Computed values

According to DFT (r2SCAN), a Si dopant on a La site in hexagonal La2O3 (charge -1, Cs symmetry, local vibrational mode: the highest of 2, mainly a stretch of O-Si) (remark: its lab check passed, but had no case like this; the structure may be metastable in r2SCAN) has a vibrational frequency in the harmonic approximation of 672 cm⁻¹, an ω_harm (defect ²⁸Si → ³⁰Si) of 666 cm⁻¹ and a harmonic vibrational frequency with ¹⁸O substituted for ¹⁶O at an O site 1.73 Å from the defect Si atom of 650 cm⁻¹.

At the DFT (r2SCAN) level, a Mg–Cl defect pair (Mg_Ga–Cl_O) in β-Ga2O3 in C2/m (q = 0, sites: Ga (6 O at 1.94–2.07 Å) and O (3 Ga at 1.84–1.94 Å)) shows a Q_O (Bader, single atom at r = 2.2 Å from the defect centre) of -1.35 e, a Q_O (Bader, single atom at r = 2.3 Å from the defect centre) of -1.34 e, a mean Bader charge on 2 O atoms at 2.4 Å from the defect centre of -1.35 e, a Q_Ga (Bader, single atom at r = 2.6 Å from the defect centre) of 1.96 e, a Q_Ga (Bader, single atom at r = 3.0 Å from the defect centre) of 1.86 e and a Q_O (Bader, single atom at r = 3.1 Å from the defect centre) of -1.28 e.

At the DFT-PBEsol level, randomly placed Ge atoms on W sites in W in Im-3m (12.0 per 100 lattice sites) shows a N(EF) of 0.46 states/(eV atom).

According to DFT (r2SCAN), an In atom (bonded to 7 O at 2.16 to 2.32 Å) in indium gallium oxide (amorphous, 1 In per 2 Ga) (quenched structure 6, no defects) (remark: such values missed their lab check, which had only other elements; a learned potential made the glass) has a ¹¹⁵In quadrupolar coupling constant C_Q of -69 MHz and an EFG asymmetry parameter η of 0.44.

At the DD-r²SCAN level, a Zn–Sb defect pair (Zn_Sn–Sb_Sn) in tetragonal rutile SnO2 (lowest-energy structure taken separately for each charge) (remark: not checked against measurements) shows a relaxation volume (charge state -1, electron reservoir at the VBM) of -1.5 Å³, a relaxation volume in charge state -1 with the Fermi level at the conduction band minimum of -10.2 Å³, a slope of defect formation energy vs. (001) biaxial tensile strain, charge state -1, Fermi level at VBM of 9 meV/% and a linear coefficient of E_f(ε) for uniaxial stress in the [100] direction, ε > 0 in tension, charge state -1, εF at the VBM of 2 meV/%.

At the optB88-vdW//rev-vdW-DF2 level, the reaction Al(CH3)2Cl2* → Al(CH3)Cl2* + CH3* on Al/Cu-terminated θ-CuAl2(101) (remark: this method puts whole depositions too far uphill) shows a reaction energy for separately adsorbed reactants and products of -0.32 eV.

At the DFT (r2SCAN) level, a vacancy–B defect pair (Vac_N–B_Al) in wurtzite AlN in P6_3mc (total magnetic moment 1 μB for q = +2 and 0 μB for q = +1) (remark: such values missed their lab check) shows an energy released on relaxing charge state +2 from the equilibrium geometry of charge state +1 to its own of 1.04 eV, a Huang–Rhys factor in charge state +2, starting from the geometry of charge state +1 of 26, an effective phonon energy at charge +2, +2/+1 configuration coordinate of 35 meV, an energy released on relaxing charge state +1 from the equilibrium geometry of charge state +2 to its own of 1.15 eV, a Huang–Rhys factor in charge state +1, starting from the geometry of charge state +2 of 24 and an effective phonon energy at charge +1, +2/+1 configuration coordinate of 43 meV.

According to HSE06+D3(BJ), an O vacancy with added H near the interface of amorphous Al2O3 on SnO(001) (2.7 Å from interface 1 on the SnO side) (remark: one site in one model; the passivant doesn't stay bonded at the defect; this method missed its lab check) has a 119Sn isotropic hyperfine interaction at the main spin-bearing atom, charge state +2 of 182.5 MHz.

At the r²SCAN+rVV10 level, one P atom on free-standing monolayer 1H-WS2 with two S vacancies, one in each face and as close as they can be (at the transition state for passing through) (remark: bonds of the sheet break open) shows a net spin moment of 1 μ_B.

According to PBEsol + defect scattering theory, an added Hf atom in HfSi in Pnma (having taken the site of one Si, which it pushed off) (remark: not checked against measurements; only the initial slope, as a whole at.% may add far less; less reliable, as a host atom has left its site; spin-orbit coupling would change it) has an orientationally averaged specific residual resistivity (dilute limit) of 123 μΩ cm per at.%.

At the DFT-PBEsol level, diffusion of the interstitial H along the coincidence interface of tetragonal MoSi2(110) with Ta-terminated WC-type TaN(0001) (4:9 coincidence cell, rotation angle 0.1°, TaN strained by 2.8% and 2.5%) (remark: the same calculation in r2SCAN missed its lab check; an idealized interface) shows a migration barrier along [-111] of 0.63 eV, an activation energy for in-plane migration normal to [-111] of 0.63 eV, a lowest activation energy for migration along the boundary minus that in the bulk of 0.21 eV and a migration barrier in the easiest direction minus the bulk's, plus the segregation energy of -0.79 eV.

According to DFT (r2SCAN), tantalum migration along a Σ5 [001](210) symmetric tilt grain boundary of bcc-Mo (remark: this method missed its lab check; may depend on the cell's width) has a total activation energy for diffusion along [001] of 2.69 eV, a total activation energy for diffusion along [1-20] of 3.78 eV, an activation energy difference relative to bulk diffusion, along the easiest direction of -1.80 eV and a Qgb,min − Q_bulk + E_seg of -1.92 eV.

According to RPBE//rev-vdW-DF2, atomic F adsorbed on Rh(111) precovered with 11.9 Zn per nm² (1.01 nm² cell) (remark: the same calculation in rev-vdW-DF2 missed its lab check on clean surfaces; the surface itself rearranges; the layer rearranges into a higher form than its reference, and a lower one may exist) has an E_ads (negative if bound) of -4.21 eV and an adsorption energy relative to that on the clean surface (positive = destabilized) of -0.98 eV.

According to DFT (r2SCAN), a vacancy–W defect pair (Vac_O–W_Hf) in monoclinic HfO2 in P2_1/c (O site with 3 Hf ligands, mean bond length 2.08 Å, net spin moment 3 μB when the charge is -1 and 2 μB when it is -2) (remark: the spin is unsure; such energies were too low in their lab check) has an E_opt (vertical), electron photoionization to the conduction band from charge -2 of 1.48 eV.

According to rev-vdW-DF2 with HSE06 band edges, a vanadium dopant on an Y site in yttrium aluminum garnet (Y3Al5O12) (atoms exchanged with reservoirs of the pure elements) (remark: not checked against measurements) has a formation energy for EF in the middle of the band gap of 4.97 eV and a thermodynamically stable charge state at EF = E_VBM + Eg/2 of 0.00 e.

According to r²SCAN+rVV10, an O atom (in a molecule with no bond to the surface; bonded to B and C; accepting an H bond from O; one of 3 alike) of intact adsorbed B(OEt)3 on (101) surface of α-cristobalite SiO2 with a single-silanol density of 4.9 nm⁻² (adsorption density 0.61 nm⁻²) has a d(O–B) of 1.37 Å, a d(O–C) of 1.45 Å, a H···acceptor distance of the hydrogen bond accepted from O of 1.72 Å and a z coordinate relative to the highest non-hydrogen atom of the slab without adsorbate of 2.1 Å.

According to r²SCAN+rVV10 on rev-vdW-DF2 geometries, an ordered monolayer of the thiol C12H26S (R-SH → RS* + ½ H2, R = dodecyl) on unpassivated θ-TaN(0001), Ta-terminated (packing density 4.48 molecules/nm², 1 per supercell) (remark: not checked against measurements; the uncoated surface has a lower, rebuilt form) has an energy of reaction per attached molecule starting from the unfunctionalised substrate and the gas (negative if downhill) of -4.17 eV.

According to PBEsol on r²SCAN+rVV10 geometries, an MFM capacitor at 0 V (ferroelectric: Pca21 Hf0.5Zr0.5O2 (111), both electrodes: Rh (111)) (6 cation planes thick, ordered alloy, fcc Rh strained to fit the film, abrupt single-domain model, polarization counted from cubic fluorite, with 1/2 O removed and 1/2 N added for each outermost cation at its top interface, polarized away from the top interface) (remark: not checked against measurements) has a change in electron barrier height at the top interface relative to the stoichiometric interface of -0.17 eV.

At the DFT (r2SCAN) level, the 13 O atoms (those within 4 Å of the defect) at an O vacancy holding one H (charge +1; as H on metal; the missing O was bonded to 2 In and 1 Zn; nearest metals Zn at 1.9 Å, In at 2.2 Å, In at 2.6 Å, Zn at 2.7 Å and In at 3.3 Å) in indium zinc oxide (amorphous, 5 In per 1 Zn) (remark: not checked against measurements; a learned potential made the glass; includes a lasting rearrangement of the glass; without the cell's charged background, about 0.2 eV higher per unit of positive charge) shows a mean initial-state ΔEB(O 1s) relative to the same atoms with no defect of 0.01 eV.

At the r²SCAN+rVV10 level, an unsupported (101) nanosheet comprising 6 cationic layers of t-Hf0.5Zr0.5O2 (P42/nmc) (indexed on a 3.6 × 3.6 × 5.2 Å cell, Hf and Zr in alternate planes, with 2 H2O taken up on each face, doped with 2 La for Hf and 1 O vacancy per 45 Å² cell, dopants in the second cation layer at the face with the higher vacuum level before doping) (remark: this method missed its lab check; the doped film is only metastable with the dopants in the middle) shows a segregation energy E_seg relative to the centre of the film (negative if favourable) of -0.153 eV per La.

According to r²SCAN+rVV10, the anatase polymorph of TiO2 with 1 In and 1 Ta incorporated substitutionally at Ti sites for every 16 formula units (cell relaxed to zero stress, most favorable configuration found, in space group Pm) (remark: not checked against measurements) has an effective coordination number (ECN) of indium of 5.8, a maximum In displacement from the ideal position of 0.00 Å, a mean Ta–X distance (X = bonded atom) of 1.962 Å, a shortest Ta–X bond (X = any bonded atom) of 1.904 Å, an effective coordination number (ECN) of tantalum of 5.8 and a maximum Ta displacement from the ideal position of 0.04 Å.

According to ωB97M-V//ωB97X-D3(BJ), an intermediate of the gas-phase protolysis TaI5 + (CH3)2NNH2 → Ta(CH3N(CH3)NH)I4 + HI (total spin 0, its only reacting bonds being the reactant-side H-N and the product-side Ta-N) (remark: not checked against measurements) has an enthalpy change from the free reactants at 298 K of -37.0 kJ/mol.

According to DFT (r2SCAN), an O atom (bonded to 4 Zn; 3.06 Å from the defect) at an O vacancy holding one H (charge -1; as H on metal; the missing O was bonded to 1 In, 1 Ga and 2 Zn; nearest metals Zn at 1.5 Å, Ga at 1.7 Å, Zn at 2.0 Å, In at 2.6 Å and Ga at 3.5 Å) in amorphous In-Ga-Zn oxide (In:Ga:Zn = 1:3:6) (remark: not checked against measurements; a learned potential made the glass; metals trap two of the electrons, and in HSE06 such forms are almost never as stable as charge +1; without the cell's charged background, about 0.2 eV higher per unit of positive charge; with the core hole its sign may differ) has an initial-state O 1s core-level shift (CLS) from the mean O binding energy in the defect-free film of 0.31 eV and an initial-state ΔBE(O 1s) vs. the same atom without the defect of 0.14 eV.

According to TASK on r²SCAN geometries, GaAlAs2 (P-4m2) with Zn on 3.12% of the Al sites (3.4×10²⁰ cm⁻³) (ordered alloy, periodic array of neutral dopants, at the undoped r2SCAN lattice, no spin-orbit coupling) (remark: the same calculation in HSE06 missed its lab check) has a conductivity effective mass along c for the undoped host with rigid bands at the same hole concentration of 0.460 m0 and an optical (conductivity) effective mass of holes normal to the c axis (undoped host, RBA, same carrier density) of 0.466 m0.

At the HISS level, missing oxygen atom in amorphous In-Sc oxide with an In-to-Sc atomic ratio of 5:1 (site-averaged, Fermi level at the conduction band minimum (n-type limit), ½O2 reference) (remark: a learned potential made the glass; not checked against measurements) shows a ΔEf (charge +2) of 3.68 eV.

According to LDA on r²SCAN+rVV10 geometries, the (11-20)-plane 180° domain wall of wz-Zn0.750Be0.250O ({11-20} inversion domain boundary, 240 sites, one random draw of the alloy disorder) (remark: not checked against measurements) has a γDW of 253 mJ/m² and a mean barrier for sideways motion of the flat domain wall by one step of 188 mJ/m².

According to hybrid DFT (HSE06), Li on Mo's site in 3R-MoS2 in R3m has an E(0/1−) - E_VBM of 0.11 eV, an E_CBM - E(0/1−) of 1.19 eV, an E(1−/2−) - E_VBM of 0.73 eV and an E_CBM - E(1−/2−) of 0.57 eV.

According to harmonic transition-state theory on optB88-vdW//rev-vdW-DF2, Hf(CH3O)(CH3)(ads) → Hf(CH3)(ads) + CH3O(ads) on mixed-terminated (Hf/N) HfN(100) (remark: the same calculation in rev-vdW-DF2 missed its lab check on barriers) has a decadic logarithm of the forward rate coefficient in s⁻¹ at 200 °C of -5.0, a decadic logarithm of the forward rate coefficient in s⁻¹ at 300 °C of -2.0, a decadic logarithm of the forward rate coefficient in s⁻¹ at 400 °C of 0.0 and a log10 of the reverse rate constant in s⁻¹ at 300 °C, per site at unit coverages of 6.8.

At the DFT-PBEsol level, Ti diffusion along the Ru(0001)/N-terminated TiN(111) coincidence interface (16:13 coincidence cell, rotation angle 13.9°, TiN strained by 0.3% and 0.3%) (remark: the same calculation in r2SCAN missed its lab check; an idealized interface) shows a segregation energy from the energetically most favorable site in bulk ruthenium (negative if exothermic) of -2.32 eV.

At the hybrid DFT (HSE06) level, a Cu–N defect pair (Cu_i–N_O) in α-Al2O3 (charge +1, spin 1/2, about C1 symmetry, nucleus: O with 4 Al at 1.91 to 2.08 Å and 1 Cu at 1.96 Å, 1.96 Å from the atom with the most spin) shows a PAW-sphere p spin population of the atom of 0.046 electrons.

At the r²SCAN+rVV10 level, a shorted capacitor of wurtzite Zn0.67Mg0.33O (0001) between C-ended TaC(111) electrodes (8 cation planes thick, ordered alloy with zigzag chains of the rarer cation, rock-salt TaC strained to fit the film, abrupt single-domain model, at the interface that the polarization points toward) (remark: not checked against measurements) shows an interfacial separation (outermost film cations to first electrode plane) of 2.09 Å, an electrode rumpling (first atomic layer) of 0.03 Å, an areal Bader charge density of the nearer half of the electrode of -3.78 e/nm², a mean Bader charge q_Bader of the film's outermost O of -1.40 e and a maximum vertical offset Δz of the film's O from its outermost cations (positive toward the electrode) of -0.68 Å.

At the rev-vdW-DF2 level, the GaAs(110)-supported Sn_3 cluster (bare support) (lowest-energy isomer identified, without surface reaction) (remark: the same calculation in r2SCAN+rVV10 missed its lab check; the program warned about an electronic state; the flat form isn't level) shows a binding energy per atom relative to free atoms (positive = bound) of 2.91 eV.